{"compound": "antiperovskite Mn3NRh", "space_group": "Pm-3m", "system": "(110) surface, terminated by 2 Mn over MnRhN", "method": "r2SCAN meta-GGA", "work function [eV]": 3.83}
{"compound": "NiCu2Zn", "space_group": "P4/mmm", "system": "(001) surface, ending in NiZn over 2 Cu", "method": "r2SCAN meta-GGA", "work function [eV]": 4.54}
{"compound": "LaNiPdY", "space_group": "Amm2", "system": "(011) surface, terminated by a half-occupied layer of Y over La", "method": "r2SCAN meta-GGA", "work function [eV]": 2.69}
{"compound": "Ge7Sc3", "space_group": "Cmmm", "system": "(010) surface, terminated by Sc over Ge", "method": "r2SCAN meta-GGA", "work function [eV]": 2.76}
{"compound": "YNi5", "space_group": "P6/mmm", "system": "(10-11) surface, ending in half a plane of Ni over Ni and Ni", "method": "r2SCAN meta-GGA", "work function [eV]": 4.27}
{"compound": "Er2InNi2", "space_group": "Cmmm", "system": "(001) surface, terminated by a half-occupied layer of Er over Ni2In", "method": "r2SCAN meta-GGA", "work function [eV]": 3.15}
{"compound": "Hf2Ni3Si4", "space_group": "Cmce", "system": "(001) surface, ending in Ni over Si", "method": "r2SCAN meta-GGA", "work function [eV]": 4.35}
{"compound": "Ba2Ir3O9", "space_group": "I23", "system": "(110) surface, ending in O over Ir", "method": "r2SCAN meta-GGA", "work function [eV]": 4.32}